First-principles data

At the r²SCAN level, Hf$_{2}$TaAl in Cmcm shows a net magnetization of 0.00 μB/atom. At the Boltzmann equation in the hybrid HSE06 level, HfWRe$_{2}$N$_{6}$ in Amm2 (temperature: 300) (remark: k-mesh untested) shows a HSE06-BTE ⟨κ$_{l}$⟩ at 300 K of 52.65 W/m·K, a lowest directional lattice thermal conductivity at 300 K from the Boltzmann transport equation with HSE06 of 25.21 W/m·K and an anisotropy factor κ$_{lat}$(max)/κ$_{lat}$(min) at T = 300 K from the BTE with the HSE06 hybrid functional of 2.65. According to r²SCAN, a (123) slab of LiCuFeSnS$_{4}$ in I$\bar{4}$ (remark: may be polar) has an E$_{surf}$ of 0.49 J m⁻². At the r²SCAN level, a (111) slab of dimolybdenum boride in I4/m shows an electron work function of 4.20 eV. At the r²SCAN level, Cs$_{3}$GaO$_{3}$ in P2$_{1}$/c shows a shear modulus of 12 GPa and a tensile modulus of 31 GPa. According to r²SCAN+rVV10, beta-bismuth oxide has a net magnetization of 0.00 μB/atom. At the r²SCAN level, Sc$_{4}$TiO$_{8}$ in Amm2 shows a mean atomic volume of 12.9 A^3/atom. According to r²SCAN's bands fitted to HSE06's (with spin-orbit coupling), Cu$_{2}$GeO$_{3}$ in Cmc2$_{1}$ (temperature: 600, bands: hse06, carriers: holes, doping: 19) has a band gap used in the calculation (HSE06 with spin-orbit coupling) of 1.98 eV. At the HSE level, Be$_{2}$B$_{2}$O$_{5}$ in Imm2 (temperature: 300) shows a κ$_{ph}$ at 300 K along the most thermally conductive direction, from the BTE at the HSE06 level of 159.20 W/m·K, a Tr(κ$_{L}$)/3 of the isotope-pure crystal at 300 K from the phonon Boltzmann equation with HSE06 of 91.30 W/m·K, a relative contribution of four-phonon processes to the scattering of heat-carrying modes at 300 K, from the Boltzmann transport equation with HSE06 of 3.1 %, a Λ$_{50}$ at 300 K (phonon BTE, HSE06) of 78.2 nm, a lattice thermal conductivity along the a axis at 300 K from the Boltzmann transport equation with HSE06 of 159.20 W/m·K and a HSE06-BTE κ$_{l}$ ∥ b at 300 K of 50.39 W/m·K. At the r²SCAN+rVV10 level, V$_{3}$WS$_{6}$ in P6$_{3}$22 shows a shear modulus of 70 GPa and a tensile modulus of 166 GPa. According to HSE, ordered Ga$_{0.75}$Al$_{1.25}$O$_{3}$ in R3 has a formation enthalpy of -2.68 eV per atom. According to GGA-PBEsol, the (110) surface of Sc3ZnO in Pm-3m has an E$_{surf}$ of 1.74 J m⁻². According to Boltzmann equation in PET-OMat, on a structure that the potential relaxed and DFT didn't, Mg$_{3}$NiO$_{4}$ in Pm$\bar{3}$m (temperature: 300) (remark: without scattering by spins) has a MLIP-based phonon thermal conductivity in the b direction at 300 K from Boltzmann transport theory of 26.32 W/m·K and a lattice contribution to the c-axis thermal conductivity at 300 K from Boltzmann transport theory with a machine learning potential (MLP) of 26.32 W/m·K. At the r²SCAN level, K$_{2}$ZnTe$_{2}$ in Ibam shows a shear modulus of 9.1 GPa and a tensile modulus of 23.6 GPa. At the r²SCAN+rVV10 level, MgAlSbTe in Pmn21 shows a formation enthalpy of -0.60 eV per atom. According to HSE, Sc$_{4}$Hf$_{3}$O$_{12}$ in P$\bar{1}$ has a theoretical minimum direct energy gap of 6.09 eV and a theoretical E$_{gap}$ with SO coupling of 6.01 eV.